First-principles data

SnGeS2Se2 (Pm) by DFT-LDA => formation energy -0.30 eV per atom
Te2SO9 (Cmmm, #65) by GGA-PBEsol (remark: doubtful: it includes the strain energy of another functional's geometry) => formation energy -0.59 eV per atom
spinel MgY2Se4 by GGA-PBE (remark: doubtful: it includes the strain energy of another functional's geometry) => formation energy -1.72 eV per atom
Ta2CaBa3O9 (P-3m1, #164) by MACE-MPA-0 (machine-learned potential) => formation energy -3.20 eV per atom
Al7P2As5 (R3m) by GGA-PBE => formation energy -0.52 eV per atom
PbSiC2 (P-4m2) by optB88-vdW => formation energy 0.72 eV per atom
CaSrTi2O6 (P4mm) by MACE-MPA-0+D3(BJ) (machine-learned potential) => formation energy -3.35 eV per atom
Co3Ti3Ge2Si (P-6, #174) by GGA-PBEsol => formation energy -0.73 eV per atom
Zr2BaCaO6 (P4/mmm, #123) by PW91 (remark: doubtful: it includes the strain energy of another functional's geometry) => formation energy -3.38 eV per atom
PtPdSe4 (P2/m) by rSCAN (remark: doubtful: it includes the strain energy of another functional's geometry) => formation energy -0.35 eV per atom
Mn2Bi2Pb4O13 (Imm2) by PBE+U => formation energy -1.53 eV per atom
Sn2Ge3Se4Te (I4mm, #107) by r2SCAN meta-GGA (remark: doubtful: it includes the strain energy of another functional's geometry) => formation energy -0.19 eV per atom
CrWTaP3 (P3m1, #156) by MACE-MPA-0 (machine-learned potential) => formation energy -0.58 eV per atom
Ga2AlAs3 (Imm2, #44) by DFT-LDA => formation energy -0.39 eV per atom
SnZnO3 (Pca21, #29) by vdW-DF2 (remark: doubtful: it includes the strain energy of another functional's geometry) => formation energy -1.55 eV per atom
Al2MgSiO6 (P-6m2, #187) by MACE-MPA-0+D3(BJ) (machine-learned potential) => formation energy -2.72 eV per atom
low cristobalite (SiO2) by rSCAN (remark: doubtful: it includes the strain energy of another functional's geometry) => formation energy -2.94 eV per atom; vs expt.: formation enthalpy = -909 kJ/mol (α-cristobalite, 298 K)
Cs4HFI2 (Cmmm, #65) by SevenNet-0 (machine-learned potential) => formation energy -1.48 eV per atom
AgIrPt2 (C2/m, #12) by SevenNet-l3i5 (machine-learned potential) => formation energy 0.17 eV per atom
NaH2P3O9 (P-1, #2) by GGA-PBEsol => formation energy -2.00 eV per atom
Sn2Cd2Se3Te (P4/mmm) by PET-OMAD-S (machine-learned potential) => formation energy -0.39 eV per atom
In3Al5N8 (Cm) by PET-OMat-S (machine-learned potential) => formation energy -0.82 eV per atom
CrZrN2 (P-6m2, #187) by GGA-PBEsol => formation energy -0.92 eV per atom
MgCdZn2O4 (C2), C2 order by r2SCAN meta-GGA => formation energy -1.82 eV per atom
HfTiO2 (P-6) by GGA-PBE => formation energy -2.54 eV per atom
Ru6ZrSi6 (P6/mmm, #191) by MACE-MPA-0 (machine-learned potential) => formation energy -0.43 eV per atom
AgHTa2O6 (R3, #146) by SevenNet-l3i5 (machine-learned potential) => formation energy -1.88 eV per atom
Co2Pt2SiGe (Pm) by PET-OMat-S (machine-learned potential) => formation energy -0.36 eV per atom
SnGe (F222, #22) by SevenNet-l3i5 (machine-learned potential) => formation energy 0.16 eV per atom
MoHfLi2O6 (R-3, #148) by GGA-PBE (remark: doubtful: it includes the strain energy of another functional's geometry) => formation energy -2.42 eV per atom
Ti4SSe4Te3 (Pm, #6) by rVV10 => formation energy -0.85 eV per atom
pyrochlore Lu2Ti2O7 (Fd-3m) by rSCAN (remark: doubtful: it includes the strain energy of another functional's geometry) => formation energy -3.65 eV per atom